DFT (LDA) gives KNCO in R3m, no. 160 a calculated smallest direct gap of 4.586 eV.